ordered CoSe0.375S1.625 (Pm) / r²SCAN / largest atomic moment: 1.13 μB / magnetisation: 0.26 T / size of the spin polarisation at Fermi level: 100 % / lead of parallel spins over the best other order: 38 meV per magnetic atom
millerite (nickel monosulfide) / r²SCAN / largest atomic moment: 0.57 μB / magnetisation: 0.00 T / size of the spin polarisation at Fermi level: 0.00 % / lead of parallel spins over the best other order: -5 meV per magnetic atom [expt.: NiS (P63/mmc): ordered moment = 1.5 μB (for Ni, just below the first-order magnetic transition)]
Nd15Al16O48 (R32) / r²SCAN (remark: 4f moments left out; the magnetic order is undecided) / largest atomic moment: 0.36 μB / magnetisation: 0.04 T / size of the spin polarisation at Fermi level: 74 % / lead of parallel spins over the best other order: 3 meV per magnetic atom
Mn4Fe8Ru2Si4Bi5 (Cmmm) / r²SCAN / largest atomic moment: 3.43 μB / magnetisation: 1.10 T / size of the spin polarisation at Fermi level: 37 % / lead of parallel spins over the best other order: 33 meV per magnetic atom
CmSiO4 (I41/amd) / r²SCAN / largest atomic moment: 6.04 μB / magnetisation: 0.91 T / size of the spin polarisation at Fermi level: 100 % / lead of parallel spins over the best other order: 82 meV per magnetic atom
T′-phase lanthanum copper oxide / r²SCAN / largest atomic moment: 0.48 μB / magnetisation: 0.00 T / lead of parallel spins over the best other order: -41 meV per magnetic atom [expt.: La2CuO4 (orthorhombic, Cmce): ordered moment = 0.48 μB (for Cu, 11 K, neutron diffraction)]
NdCuGe (I4_1md) / r²SCAN (remark: 4f moments left out; the magnetic order is undecided) / largest atomic moment: 0.06 μB / magnetisation: 0.04 T / size of the spin polarisation at Fermi level: 17 %
Nb2ReRuAu2 (P4mm) / r²SCAN (remark: the magnetic order is undecided) / largest atomic moment: 0.32 μB / magnetisation: 0.07 T / size of the spin polarisation at Fermi level: 2 % / lead of parallel spins over the best other order: 1 meV per magnetic atom
MgMnSc4S8 (F-43m) / r²SCAN (remark: the magnetic order is undecided) / largest atomic moment: 4.24 μB / magnetisation: 0.19 T / lead of parallel spins over the best other order: -6 meV per magnetic atom
Sc2CoRhGe2 (P21/m) / r²SCAN (remark: the magnetic order is undecided) / largest atomic moment: 0.78 μB / magnetisation: 0.00 T / size of the spin polarisation at Fermi level: 0.00 % / lead of parallel spins over the best other order: -1 meV per magnetic atom
Y16Pt7Ge8 (Pm) / r²SCAN (remark: the magnetic order is undecided) / largest atomic moment: 0.06 μB / magnetisation: 0.01 T / size of the spin polarisation at Fermi level: 1 %
Na2Ru2O7 (Ima2) / r²SCAN / largest atomic moment: 1.00 μB / magnetisation: 0.00 T / size of the spin polarisation at Fermi level: 0.00 %
TiMnSi (P-62m) / r²SCAN / largest atomic moment: 3.07 μB / magnetisation: 0.67 T / size of the spin polarisation at Fermi level: 29 % / lead of parallel spins over the best other order: 80 meV per magnetic atom
NaAg3Ti4O12 (Im-3) / r²SCAN / largest atomic moment: 0.25 μB / magnetisation: 0.00 T / size of the spin polarisation at Fermi level: 0.00 % / lead of parallel spins over the best other order: -6 meV per magnetic atom
TiNb3Al8 (P4/mmm) / r²SCAN (remark: the magnetic order is undecided) / largest atomic moment: 0.11 μB / magnetisation: 0.00 T / size of the spin polarisation at Fermi level: 2 % / lead of parallel spins over the best other order: 0.0 meV per magnetic atom
LiGdMgN2 (P2/m) / r²SCAN (remark: the magnetic order is undecided) / largest atomic moment: 6.91 μB / magnetisation: 1.31 T / lead of parallel spins over the best other order: 0.0 meV per magnetic atom
ferrous orthotitanate (C2/m) / r2SCAN+U / largest atomic moment: 3.48 μB / magnetisation: 1.20 T / lead of parallel spins over the best other order: 1 meV per magnetic atom [expt.: Fe2TiO4 (phase not stated): ordered moment = 4.2 μB (for Fe, 4.2 K); Fe2TiO4 (ulvöspinel, Fd-3m): saturation moment per atom = 0.029 μB (in a saturating field, approximate; weak net moment of a nominal antiferromagnet)]
Pt2Ti9N8 (I4/mmm) / r²SCAN (remark: the magnetic order is undecided) / largest atomic moment: 0.61 μB / magnetisation: 0.05 T / size of the spin polarisation at Fermi level: 5 % / lead of parallel spins over the best other order: 1 meV per magnetic atom
SrV11As8O35 (P4) / r2SCAN+U (remark: the magnetic order is undecided) / largest atomic moment: 0.71 μB / magnetisation: 0.02 T / lead of parallel spins over the best other order: -7 meV per magnetic atom
Sr3Ni2GeSi3O15 (Cc) / r²SCAN / largest atomic moment: 1.04 μB / magnetisation: 0.05 T / size of the spin polarisation at Fermi level: 22 % / lead of parallel spins over the best other order: 30.8 meV per magnetic atom
Y3CoSi4 (P-62c) / r²SCAN (remark: the magnetic order is undecided) / largest atomic moment: 0.23 μB / magnetisation: 0.02 T / size of the spin polarisation at Fermi level: 8 % / lead of parallel spins over the best other order: 0.0 meV per magnetic atom
Li2Co3Al4 (I4/mmm) / r²SCAN / largest atomic moment: 0.71 μB / magnetisation: 0.00 T / size of the spin polarisation at Fermi level: 0.00 % / lead of parallel spins over the best other order: -8 meV per magnetic atom
VSiSe3 (R-3) / r2SCAN+rVV10 / largest atomic moment: 1.81 μB / magnetisation: 0.00 T / lead of parallel spins over the best other order: -19 meV per magnetic atom
Co3GaSn2 (P6/mmm) / r²SCAN / largest atomic moment: 1.18 μB / magnetisation: 0.00 T / size of the spin polarisation at Fermi level: 0.00 % / lead of parallel spins over the best other order: -28 meV per magnetic atom
CoSn (Pnma) / r²SCAN / largest atomic moment: 1.31 μB / magnetisation: 0.00 T / lead of parallel spins over the best other order: -54.1 meV per magnetic atom
Sr53Sn27 (F-43m) / r²SCAN (remark: the magnetic order is undecided) / largest atomic moment: 0.15 μB / magnetisation: 0.01 T / size of the spin polarisation at Fermi level: 82 %
HgMn6O13 (P-1) / r2SCAN+U (remark: the magnetic order is undecided) / largest atomic moment: 2.70 μB / magnetisation: 0.85 T / lead of parallel spins over the best other order: 0.0 meV per magnetic atom
Sc6Ni3Zn2 (I4/mmm) / r²SCAN (remark: the magnetic order is undecided) / largest atomic moment: 0.26 μB / magnetisation: 0.05 T / size of the spin polarisation at Fermi level: 12 % / lead of parallel spins over the best other order: 0.0 meV per magnetic atom
Mn4GaAlC2 (P-6m2) / r²SCAN / largest atomic moment: 2.41 μB / magnetisation: 0.00 T / size of the spin polarisation at Fermi level: 0.00 % / lead of parallel spins over the best other order: -26 meV per magnetic atom
Ag12Cd6Sn4TaMoTe12Se12 (C2) / r2SCAN+rVV10 (remark: the magnetic order is undecided) / largest atomic moment: 1.27 μB / magnetisation: 0.01 T / lead of parallel spins over the best other order: -3 meV per magnetic atom
Ni3MoO6 (R3) / r2SCAN+U / largest atomic moment: 1.65 μB / magnetisation: 0.00 T / lead of parallel spins over the best other order: -8 meV per magnetic atom
NaGe30MoTe8Se24 (R3m) / r2SCAN+rVV10 (remark: the magnetic order is undecided) / largest atomic moment: 2.12 μB / magnetisation: 0.02 T / lead of parallel spins over the best other order: 1 meV per magnetic atom